{"compound": "Si6C5", "space_group": "C2/m", "method": "MACE-MPA-0 (machine-learned potential)", "lowest optical phonon at the zone centre (negative if imaginary) [cm⁻¹]": 131.0}
{"compound": "AlInP2", "space_group": "P-4m2", "system": "under uniaxial strain of -0.5% in the [110] direction", "method": "GFN1-xTB (tight binding)", "lowest optical phonon at the zone centre (negative if imaginary) [cm⁻¹]": 66.94}
{"compound": "CdMgO4Zn2", "space_group": "Pm", "method": "PBE", "lowest optical phonon at the zone centre (negative if imaginary) [cm⁻¹]": 36.32}
{"compound": "rock-salt lanthanum monoantimonide", "system": "-1% (001) biaxial strain", "method": "PBE", "lowest optical phonon at the zone centre (negative if imaginary) [cm⁻¹]": 113.6}
{"compound": "SSeSn", "system": "atomically thin sheet, strained -1.2% along both in-plane axes", "method": "PET-MAD-S 1.6+D3(BJ) (machine-learned potential)", "lowest optical phonon at the zone centre (negative if imaginary) [cm⁻¹]": 134.8}
{"compound": "Nb2S5", "space_group": "I4/mmm", "method": "PBE", "lowest optical phonon at the zone centre (negative if imaginary) [cm⁻¹]": -48.33}
{"compound": "S2Sb2SnTe2", "system": "atomically thin sheet", "method": "PBE", "lowest optical phonon at the zone centre (negative if imaginary) [cm⁻¹]": 26.09}
{"compound": "wurtzite GeSi", "system": "+2.4% equibiaxial strain in (10-10), other strain components zero", "method": "GFN1-xTB (tight binding)", "lowest optical phonon at the zone centre (negative if imaginary) [cm⁻¹]": 67.90}
{"compound": "AlGaIn2Sb4", "space_group": "Pmm2", "method": "PBE", "lowest optical phonon at the zone centre (negative if imaginary) [cm⁻¹]": 43.50}
{"compound": "As6GaIn6Sb", "space_group": "R3m", "method": "PET-OMat-S (machine-learned potential)", "lowest optical phonon at the zone centre (negative if imaginary) [cm⁻¹]": 24.16}
{"compound": "GaInSeTe", "space_group": "P-6m2", "method": "r²SCAN+rVV10", "lowest optical phonon at the zone centre (negative if imaginary) [cm⁻¹]": 24.21}
{"compound": "Ba2BiO6Ta", "space_group": "I4/m", "system": "under uniaxial strain of +1.2% in the [001] direction", "method": "LDA", "lowest optical phonon at the zone centre (negative if imaginary) [cm⁻¹]": 26.32}
{"compound": "BrIK2", "space_group": "P4/mmm", "method": "PET-OMat-S (machine-learned potential)", "lowest optical phonon at the zone centre (negative if imaginary) [cm⁻¹]": 34.84}
{"compound": "MoS4W", "space_group": "P-6m2", "method": "PBE+D3(BJ)", "lowest optical phonon at the zone centre (negative if imaginary) [cm⁻¹]": 32.83, "mean electronic relative permittivity": 12.18, "long-wavelength refractive index (mean over directions)": 3.489}
{"compound": "perovskite-type RbNbO3", "space_group": "Amm2", "system": "+1.2% uniaxial strain along [001]", "method": "PBEsol", "lowest optical phonon at the zone centre (negative if imaginary) [cm⁻¹]": 106.4, "mean electronic relative permittivity": 5.235, "long-wavelength refractive index (mean over directions)": 2.288}
{"compound": "W2MoO9", "space_group": "Cmmm", "method": "PBEsol", "lowest optical phonon at the zone centre (negative if imaginary) [cm⁻¹]": -392.2}
{"compound": "boron nitride (BN)", "space_group": "Fmm2", "system": "under 2 GPa pressure", "method": "rev-vdW-DF2", "lowest optical phonon at the zone centre (negative if imaginary) [cm⁻¹]": 734.6}
{"compound": "InGa4AlN6", "space_group": "R3", "method": "PET-OMat-S+D3(BJ) (machine-learned potential)", "lowest optical phonon at the zone centre (negative if imaginary) [cm⁻¹]": 126.3}
{"compound": "MoTe4Br", "system": "sheet", "method": "PBEsol", "lowest optical phonon at the zone centre (negative if imaginary) [cm⁻¹]": 11.59}
{"compound": "SSeW", "space_group": "Pm", "system": "-3.6% (001) biaxial strain", "method": "PBE+D3(BJ)", "lowest optical phonon at the zone centre (negative if imaginary) [cm⁻¹]": 29.35}
{"compound": "titanium(IV) selenide (TiSe2)", "system": "atomically thin sheet, strained +1.5% along both in-plane axes", "method": "PET-MAD-S 1.6 (machine-learned potential)", "lowest optical phonon at the zone centre (negative if imaginary) [cm⁻¹]": 42.33}
{"compound": "lutetium scandium oxide (LuScO3)", "space_group": "R3m", "system": "under uniaxial strain of +3% in the [0001] direction", "method": "PBEsol", "lowest optical phonon at the zone centre (negative if imaginary) [cm⁻¹]": 115.0}
{"compound": "KAuBr2", "space_group": "P-3m1", "method": "PBE", "lowest optical phonon at the zone centre (negative if imaginary) [cm⁻¹]": 12.25}
{"compound": "BaO6PbZr2", "space_group": "Amm2", "method": "PBEsol", "lowest optical phonon at the zone centre (negative if imaginary) [cm⁻¹]": -39.89}